{"compound": "methylated a-SiO2 slab modeling SiOCH, bearing 2.8 Si-CH3 groups and 1.4 OH groups per nm²", "system": "reaction O-H* + MoO2Cl2 → O-MoO2Cl* + HCl at a full inhibitor layer of acetylacetone (enol) (bound by Hacac + OH* → C5H7O2* + H2O; 0.7 per nm²), 1.45 nm² supercell", "method": "optB88-vdW//r²SCAN+rVV10", "remark": "not checked against measurements; one patch of a glass that a learned potential made; the slab may have a lower form", "ΔETS (vs. separated reactants) [eV]": 1.27, "activation energy Ea referenced to the adsorbed state [eV]": 1.89, "adsorbed-product state energy with respect to the isolated reactants [eV]": 0.18, "net reaction energy with reactants and products at infinite separation [eV]": 0.68}